DFT results

* C-type Y2O3, O interstitial paired with an O interstitial, charge 0, C1 symmetry, local vibrational mode: the highest of 2, mainly a stretch of O-O: r2SCAN meta-GGA (remark: its lab check passed, but had no case like this) harmonic wavenumber shift Δν̃ of the doubly ¹⁸O-labeled defect relative to the ¹⁶O/¹⁶O defect -21.1 cm⁻¹, change in harmonic vibrational wavenumber when one ¹⁶O located 1.47 Å from the defect's oxygen is replaced by ¹⁸O -31.6 cm⁻¹
* wurtzite AlN in P63mc, Si atom occupying an Al lattice site paired with a Ti atom occupying an Al lattice site, charge -1, C1 symmetry, local vibrational mode: the only one, mainly a stretch of N-Si: r2SCAN meta-GGA ²⁸Si→³⁰Si isotope shift of the harmonic frequency for the defect's Si atom -6.8 cm⁻¹, Δω_harm (¹⁴N → ¹⁵N at an N site 1.68 Å from the defect Si) -22.5 cm⁻¹
* wurtzite GaN in P63mc, Be on Ga's site next to S on N's site, charge 0, Cs symmetry, local vibrational mode: the 4th highest of 5, mostly of atoms other than the defect's Be, in a phonon gap: r2SCAN meta-GGA (remark: its lab check passed, but had no case like this) harmonic isotope shift for ³²S → ³⁴S at an S atom 2.14 Å from the defect's Be -8.8 cm⁻¹
* theta-Al2O3 in C2/m, N on O's site next to interstitial H, charge 0, at a 3-fold site of O, Cs symmetry, local vibrational mode: the 2nd highest of 2, a bend or wag of H across its bond to N: r2SCAN meta-GGA (remark: may lie within the host's longitudinal optical band) change in harmonic vibrational frequency on ¹⁵N labelling of the ¹⁴N atom of the defect -4.7 cm⁻¹
* hexagonal La2O3 in P-3m1, O interstitial paired with an O interstitial, charge -2, at a 6-fold site of O, C1 symmetry, local vibrational mode: the 3rd highest of 6: r2SCAN meta-GGA (remark: its lab check passed, but had no case like this; may lie within the host's longitudinal optical band) harmonic wavenumber shift Δν̃ of the doubly ¹⁸O-labeled defect relative to the ¹⁶O/¹⁶O defect -3.8 cm⁻¹
* zinc-blende GaAs in F-43m, N atom occupying an As lattice site paired with the Ga vacancy, charge -1, C3v symmetry, local vibrational mode: the 2nd highest of 2: r2SCAN meta-GGA (remark: the ground state's spin is unsure; the cell may be too small) change in harmonic vibrational frequency on ¹⁵N labelling of the ¹⁴N atom of the defect -5.3 cm⁻¹
* wurtzite ZnO in P63mc, Al on Zn's site next to Li on Zn's site, charge 0, Cs symmetry, local vibrational mode: the highest of 10, mainly a stretch of O-Al: r2SCAN meta-GGA (remark: its lab check passed, but had no case like this) harmonic isotopic shift on replacing ¹⁶O with ¹⁸O at a site 1.76 Å from the defect's Al -21.6 cm⁻¹
* tetragonal SnO, F atom occupying an O lattice site paired with interstitial H, charge +2, C1 symmetry, local vibrational mode: the 2nd highest of 3, a bend or wag of H across its bond to O: r2SCAN meta-GGA harmonic frequency shift on replacing the defect's hydrogen with deuterium -282.9 cm⁻¹, harmonic isotopic frequency ratio ω_H/ωD (D substituted for the H atom of the defect) 1.398
* sphalerite ZnTe, Al atom occupying a Zn lattice site paired with interstitial H, charge 0, C3v symmetry, local vibrational mode: the highest of 3, mainly a stretch of Al-H: r2SCAN meta-GGA harmonic frequency shift on replacing the defect's hydrogen with deuterium -505.2 cm⁻¹, harmonic isotopic frequency ratio ω_H/ωD (D substituted for the H atom of the defect) 1.393
* monoclinic ZrO2 in P21/c, Mg atom occupying a Zr lattice site paired with a N atom occupying an O lattice site, charge +3, at a 3-fold site of O, C1 symmetry, local vibrational mode: the highest of 3: r2SCAN meta-GGA (remark: its lab check passed, but had no case like this) change in harmonic vibrational frequency on ¹⁵N labelling of the ¹⁴N atom of the defect -23.8 cm⁻¹, harmonic isotopic shift on replacing ¹⁶O with ¹⁸O at a site 1.26 Å from the defect's N -22.2 cm⁻¹
* 2H-WS2, C atom occupying a S lattice site paired with a C atom occupying a S lattice site, 2H polytype, at the measured lattice, charge 0, D3h symmetry, local vibrational mode: the 3rd highest of 5, shared by the defect's C and C, 2-fold degenerate: r2SCAN meta-GGA harmonic isotopic shift Δν of the doubly labelled ¹³C₂ defect relative to the ¹²C₂ defect -26.4 cm⁻¹
* bixbyite In2O3 in Ia-3, O interstitial, charge -2, C3 symmetry, local vibrational mode: the 2nd highest of 3, mostly of atoms other than the defect's O: r2SCAN meta-GGA (remark: its lab check passed, but had no case like this) ν_harm(¹⁸O) − ν_harm(¹⁶O) for isotopic substitution of the defect O -0.8 cm⁻¹